monoclinic Hg<sub>2</sub>Cs<sub>2</sub>S<sub>3</sub> [C2/m] was studied in PET-OMAD-S (machine-learned potential), where its atomic volume equals 31 Å^3/atom.
triclinic C<sub>9</sub>H<sub>6</sub>FNO<sub>3</sub>Te [P-1] was studied in r²SCAN+D3(BJ)-ATM, where its lowest q = 0 optical phonon frequency ν<sub>opt</sub> (minus sign if imaginary) equals 37.56 1/cm, its average electronic part of the relative permittivity equals 3.051 and its long-wavelength index of refraction (isotropic average) equals 1.747.
orthorhombic Cd<sub>2</sub>Zn<sub>2</sub>S<sub>3</sub>Se [Pmm2] was studied in HSE06, where its atomic volume equals 23 Å^3/atom.
Rb2KCu3Bi2 [R-3m] was studied in LDA, where its effective mass of electrons equals 0.20 m_e.